Computed values

crystal	symmetry	system	method	remark	result
MgSn2Br6	C2/m	-	rev-vdW-DF2	-	mean electron mass 0.49 m_e
CH3SiNO	#62	(001)-plane biaxial strain: +1%	HSE06+D3	-	theoretical band gap 7.2 eV
Ag2CdGeTe4	I-42m	-3% uniaxial strain along [100]	GGA-PBEsol	-	volume 31 Å³/atom
Mg2Cd5S5Se2	#8	-	GGA-PBEsol	-	hole mass (harmonic mean over directions) 0.381 m_e; median energy of the optical transitions 5.469 eV
zinc silicon phosphide	#33	+0.75% [100] uniaxial strain	HSE	-	longest distance from Si to its first shell of neighbours 2.265 Å; mean transverse strain -0.169 %
MnCo2Ni9	P4/mmm	at 4 GPa	GGA-PBEsol	-	elastic Debye temperature 532.7 K
intermetallic VRuCoNi	#47	-	r²SCAN	doubtful	volume 12 Å³/atom
Ta5VCoSb	Pmm2	-	HSE	doubtful	volume 17 Å³/atom